{"compound": "Mg3Sc4Al", "space_group": "#123", "system": "neutral antisite scandium on the aluminum sublattice, 32-atom cell, μi = μi(pure element)", "method": "r²SCAN", "defect formation energy [eV]": 1.43}
{"compound": "SrNiSn2Ge", "space_group": "#107", "system": "neutral germanium-site vacancy, 25-atom cell, μi = μi(pure element)", "method": "HSE06", "remark": "doubtful: it includes the strain energy of another functional's geometry", "defect formation energy [eV]": 1.11}
{"compound": "Mo5CuAl2", "space_group": "#115", "system": "neutral aluminum-site vacancy, 32-atom cell, μi = μi(pure element)", "method": "GGA-PBEsol", "defect formation energy [eV]": 3.34}
{"compound": "Ag12InSn3", "space_group": "#123", "system": "neutral silver-site vacancy (site 4 of 5), 32-atom cell, μi = μi(pure element)", "method": "PET-OMat-S (machine-learned potential)", "defect formation energy [eV]": 0.38}
{"compound": "rock-salt PbPo", "system": "neutral lead-site vacancy, 32-site supercell, μ_Po at the Po-rich limit", "method": "TPSS", "remark": "doubtful: it includes the strain energy of another functional's geometry", "defect formation energy [eV]": 1.35}
{"compound": "Ta6NbWC8", "space_group": "#71", "system": "neutral tantalum-site vacancy (site 3 of 3), 32-atom cell, μi = μi(pure element)", "method": "TM", "remark": "doubtful: it includes the strain energy of another functional's geometry", "defect formation energy [eV]": 4.43}
{"compound": "TiSnTaS6", "space_group": "#8", "system": "neutral sulfur-site vacancy (next to 2 Sn and 1 Ti), 27-atom cell, μi = μi(pure element)", "method": "r2SCAN-L", "remark": "doubtful: it includes the strain energy of another functional's geometry", "defect formation energy [eV]": 1.30}
{"compound": "Al2BiSbO8", "space_group": "Cmmm", "system": "neutral Al vacancy, 24-atom cell, from the pure elements", "method": "HSE06", "remark": "doubtful: it includes the strain energy of another functional's geometry", "defect formation energy [eV]": 14.47}
{"compound": "ScSeS", "space_group": "C2/m", "system": "neutral Sc-on-Se antisite, 36-atom cell, from the pure elements", "method": "HSE06", "remark": "doubtful: it includes the strain energy of another functional's geometry", "defect formation energy [eV]": -0.96}
{"compound": "KGeO6I", "space_group": "#149", "system": "neutral oxygen-site vacancy, 27-atom cell, μi = μi(pure element)", "method": "TPSS", "remark": "doubtful: it includes the strain energy of another functional's geometry", "defect formation energy [eV]": 1.43}
{"compound": "SnSi2Ge3", "space_group": "#6", "system": "neutral tin-site vacancy (site 1 of 2), 24-atom cell, μi = μi(pure element)", "method": "MACE-MPA-0 (machine-learned potential)", "defect formation energy [eV]": 1.49}
{"compound": "W5Mo2", "space_group": "R-3m", "system": "neutral W-on-Mo antisite, 28-atom cell, W-rich", "method": "HSE06", "remark": "doubtful: it includes the strain energy of another functional's geometry", "defect formation energy [eV]": 0.01}
{"compound": "RuPd5GeSi2", "space_group": "Amm2", "system": "neutral Pd vacancy (site 1 of 3), 36-atom cell, from the pure elements", "method": "r²SCAN", "defect formation energy [eV]": 1.19}
{"compound": "AcCN2F", "space_group": "P21/m", "system": "neutral C interstitial, 40-atom cell, from the pure elements", "method": "GGA-PBEsol", "defect formation energy [eV]": 4.24}
{"compound": "Cs2MgI4", "space_group": "#139", "system": "neutral magnesium-site vacancy, 35-atom cell, μi = μi(pure element)", "method": "PET-OMat-S (machine-learned potential)", "defect formation energy [eV]": 4.29}
{"compound": "Pb6Se5Te", "space_group": "C2/m", "system": "neutral Se vacancy (site 1 of 3), 36-atom cell, from the pure elements", "method": "MACE-MPA-0 (machine-learned potential)", "defect formation energy [eV]": 1.85}
{"compound": "CdSn3Se4", "space_group": "R-3m", "system": "neutral Se vacancy (next to 3 Cd and 3 Sn), 32-atom cell, from the pure elements", "method": "GGA-PBEsol", "defect formation energy [eV]": 2.15}
{"compound": "NaAg2SbBr6", "space_group": "#146", "system": "neutral antisite sodium on the silver sublattice (site 2 of 2), 30-atom cell, μi = μi(pure element)", "method": "r²SCAN", "defect formation energy [eV]": -2.68}
{"compound": "GdAgCu4", "space_group": "#216", "system": "neutral hydrogen interstitial, 24-atom cell, μi = μi(pure element)", "method": "HSE06", "remark": "doubtful: it includes the strain energy of another functional's geometry", "defect formation energy [eV]": 0.30}
{"compound": "Ti6InBi", "space_group": "Pm-3", "system": "neutral In vacancy, 32-atom cell, from the pure elements", "method": "r²SCAN", "defect formation energy [eV]": 4.10}
{"compound": "HfTiGe2O8", "space_group": "#8", "system": "neutral interstitial germanium, 36-atom cell, μi = μi(pure element)", "method": "OFR2", "remark": "doubtful: it includes the strain energy of another functional's geometry", "defect formation energy [eV]": 5.01}
{"compound": "CdHg5SeTe5", "space_group": "#1", "system": "neutral tellurium-site vacancy (site 1 of 5), 24-atom cell, μi = μi(pure element)", "method": "PBEsol+D3(BJ)", "remark": "doubtful: it includes the strain energy of another functional's geometry", "defect formation energy [eV]": 1.80}
{"compound": "Ca9Bi3N2", "space_group": "#164", "system": "neutral nitrogen-site vacancy, 28-atom cell, μi = μi(pure element)", "method": "BLYP", "remark": "doubtful: it includes the strain energy of another functional's geometry", "defect formation energy [eV]": 3.97}
{"compound": "Nb5B2As", "space_group": "#69", "system": "neutral antisite boron on the arsenic sublattice, 32-atom cell, μi = μi(pure element)", "method": "GGA-PBEsol", "defect formation energy [eV]": 1.49}
{"compound": "Ti2Pt2Pd", "space_group": "#127", "system": "neutral palladium-site vacancy, 30-atom cell, μi = μi(pure element)", "method": "HSE06", "remark": "doubtful: it includes the strain energy of another functional's geometry", "defect formation energy [eV]": 2.66}
{"compound": "Sr2ScPd7P3", "space_group": "#119", "system": "neutral phosphorus-site vacancy (4-fold site), 26-atom cell, μi = μi(pure element)", "method": "r2SCAN+SOC", "remark": "doubtful: it includes the strain energy of another functional's geometry", "defect formation energy [eV]": 3.03}
{"compound": "GaAl5PAs5", "space_group": "R3", "system": "neutral Al vacancy (site 3 of 3), 24-atom cell, from the pure elements", "method": "vdW-DF2", "defect formation energy [eV]": 3.87}
{"compound": "YGa4Al", "space_group": "#51", "system": "neutral gallium-site vacancy (next to 4 Al, 6 Ga and 2 Y), 48-atom cell, μi = μi(pure element)", "method": "PET-OMAD-S (machine-learned potential)", "remark": "doubtful: the cell, or its vacuum, may be too small for this result", "defect formation energy [eV]": 0.04}
{"compound": "InGa4P4Sb", "space_group": "#44", "system": "neutral antisite gallium on the phosphorus sublattice (next to 4 Ga), 30-atom cell, μi = μi(pure element)", "method": "GGA-PBEsol", "defect formation energy [eV]": 1.96}
{"compound": "In2Ga3PAs4", "space_group": "#8", "system": "neutral indium-site vacancy, 30-atom cell, μi = μi(pure element)", "method": "SevenNet-0+D3(BJ) (machine-learned potential)", "defect formation energy [eV]": 1.96}
{"compound": "WMo3Se2Te6", "space_group": "#8", "system": "neutral selenium-site vacancy (site 1 of 2), 24-atom cell, μi = μi(pure element)", "method": "rVV10", "defect formation energy [eV]": 3.25}
{"compound": "Sc7In", "space_group": "#225", "system": "neutral antisite indium on the scandium sublattice (next to 2 In and 10 Sc), 32-site supercell, μ_Sc at the Sc-rich limit", "method": "optB88-vdW", "remark": "doubtful: it includes the strain energy of another functional's geometry", "defect formation energy [eV]": 0.22}